CoKF4 [Cm, #8] by r2SCAN => mass density 3.50 g/cm3, energy above the lowest-energy combination of other phases 61 meV per atom, cohesive energy of the solid 4.01 eV/atom
Mn2AgO4 [Imma, #74] by r2SCAN+U => mass density 5.78 g/cm3, energy above the lowest-energy combination of other phases 72 meV per atom
CuNi2Co3 [P-3m1, #164] by r2SCAN+rVV10 => mass density 9.29 g/cm3, cohesive energy of the solid 4.80 eV/atom, density of states at the Fermi level 0.81 per eV per atom
Si9O20H4 [I-4, #82] by r2SCAN+rVV10 => mass density 2.13 g/cm3, energy above the lowest-energy combination of other phases 35 meV per atom, cohesive energy of the solid 5.98 eV/atom
Mn2PSe [C2, #5] by r2SCAN+rVV10 => mass density 4.15 g/cm3, energy above the lowest-energy combination of other phases 267 meV per atom, cohesive energy of the solid 3.78 eV/atom, density of states at the Fermi level 0.30 per eV per atom
silicon carbide [P-3m1, #164] by PBE => mass density 3.11 g/cm3, cohesive energy of the solid 6.30 eV/atom [lab value: SiC (phase not stated): cohesive energy = 283 kcal/mol (heat of vaporization); SiC (phase not stated, 6-layer polytype): density = 3.22 g/cm³ (ceramic, hot-pressed armor grade SiC-N, mixed 6H, 15R, 3C polytypes)]
thortveitite-type lutetium pyrosilicate by r2SCAN => mass density 6.24 g/cm3, energy above the lowest-energy combination of other phases -20 meV per atom, cohesive energy of the solid 6.93 eV/atom [lab value: density = 6.23 g/cm³ (thortveitite type, monoclinic)]
Mn2Ta2O9 [C2/m] by r2SCAN+U => mass density 7.33 g/cm3, energy above the lowest-energy combination of other phases 54 meV per atom
Cr3CsO8 [C2/m, #12] by r2SCAN => mass density 3.48 g/cm3, energy above the lowest-energy combination of other phases -31 meV per atom, cohesive energy of the solid 4.90 eV/atom
KAg3CdC6N6 [C2, #5] by r2SCAN => mass density 3.05 g/cm3, cohesive energy of the solid 4.76 eV/atom
CsGeIBr2 [P4bm, #100] by r2SCAN+rVV10 => mass density 4.57 g/cm3, energy above the lowest-energy combination of other phases 19 meV per atom, cohesive energy of the solid 2.97 eV/atom
Ba2SbH [P4/nmm, #129] by r2SCAN+rVV10 => mass density 5.21 g/cm3, energy above the lowest-energy combination of other phases -34 meV per atom, cohesive energy of the solid 3.52 eV/atom
ZnAgBaSb2 [P4/nmm, #129] by r2SCAN => mass density 6.61 g/cm3, energy above the lowest-energy combination of other phases 84 meV per atom, cohesive energy of the solid 2.83 eV/atom, density of states at the Fermi level 0.32 per eV per atom
SbAs3Te2S4 [P2_1, #4] by r2SCAN+D4 => mass density 4.37 g/cm3
BiSb(BO3)2 [P1] by r2SCAN => mass density 5.64 g/cm3, energy above the lowest-energy combination of other phases 56 meV per atom, cohesive energy of the solid 5.37 eV/atom
V2F5 [P-1, #2] by r2SCAN+U => mass density 3.86 g/cm3, energy above the lowest-energy combination of other phases 22 meV per atom
Al3PS3 [Pc, #7] by r2SCAN+rVV10 => mass density 2.33 g/cm3, energy above the lowest-energy combination of other phases 33 meV per atom, cohesive energy of the solid 4.51 eV/atom
PbZr5 [P-62m, #189] by r2SCAN => mass density 7.87 g/cm3, energy above the lowest-energy combination of other phases 82 meV per atom, cohesive energy of the solid 5.30 eV/atom, density of states at the Fermi level 1.16 per eV per atom
IrTa3B4 [Pmmm, #47] by PBE => mass density 14.69 g/cm3, energy above the lowest-energy combination of other phases 48 meV per atom, cohesive energy of the solid 7.78 eV/atom, density of states at the Fermi level 0.51 per eV per atom
Ba5NiZn2 [Fmmm] by r2SCAN => mass density 4.67 g/cm3, cohesive energy of the solid 2.26 eV/atom, density of states at the Fermi level 0.78 per eV per atom
In2PbS4 [Pnma, #62] by r2SCAN+rVV10 => mass density 6.04 g/cm3, energy above the lowest-energy combination of other phases -7 meV per atom, cohesive energy of the solid 3.73 eV/atom [lab value: In2PbS4 (monoclinic): density = 5.5 g/cm³]
Al2YLuO6 [Pmn2_1, #31] by r2SCAN => mass density 6.84 g/cm3, energy above the lowest-energy combination of other phases 9 meV per atom, cohesive energy of the solid 6.89 eV/atom
Mn4OC3N6 [C2, #5] by r2SCAN => mass density 3.75 g/cm3, energy above the lowest-energy combination of other phases 31 meV per atom, cohesive energy of the solid 5.32 eV/atom
In2ZnPt [Cmcm, #63] by r2SCAN => mass density 10.24 g/cm3, energy above the lowest-energy combination of other phases 130 meV per atom, cohesive energy of the solid 3.32 eV/atom, density of states at the Fermi level 0.30 per eV per atom
Be5Ge3Si2N10 [Cm, #8] by PBE => mass density 4.21 g/cm3, cohesive energy of the solid 5.39 eV/atom
CrSiO3 [Pnma, #62] by r2SCAN+U => mass density 3.87 g/cm3, energy above the lowest-energy combination of other phases 111 meV per atom
RhHfSi [Pnma, #62] by r2SCAN => mass density 10.97 g/cm3, energy above the lowest-energy combination of other phases -60 meV per atom, cohesive energy of the solid 6.61 eV/atom, density of states at the Fermi level 0.64 per eV per atom
AgCdUCl6 [P-1] by r2SCAN+rVV10 => mass density 5.45 g/cm3, energy above the lowest-energy combination of other phases 95 meV per atom, cohesive energy of the solid 3.65 eV/atom
CuNi6Mo3 [Pmmm, #47] by PBE => mass density 9.46 g/cm3, energy above the lowest-energy combination of other phases 45 meV per atom, cohesive energy of the solid 5.14 eV/atom, density of states at the Fermi level 0.90 per eV per atom
Co2Ta9S6 [P-62m] by r2SCAN => mass density 10.63 g/cm3, energy above the lowest-energy combination of other phases -30 meV per atom, cohesive energy of the solid 6.64 eV/atom, density of states at the Fermi level 0.39 per eV per atom
Bi2S3 [C2/c] by r2SCAN+rVV10 => mass density 6.64 g/cm3, cohesive energy of the solid 3.23 eV/atom [lab value: Bi2S3 (Pnma): cohesive energy = 1393.7 kJ/mol (298 K, standard enthalpy of atomisation); Bi2S3 (bismuthinite, Pnma): density = 6.78 g/cm³ (natural mineral)]
CsRbO [Pnma] by r2SCAN => mass density 4.50 g/cm3, cohesive energy of the solid 2.50 eV/atom